Ru_i in amorphous HfO2, mean over cells' lowest sites by r2SCAN+rVV10 on r2SCAN geometries (remark: not checked against measurements; a learned potential made the glass) → (0/2+) defect level above the top of the valence band 2.46 eV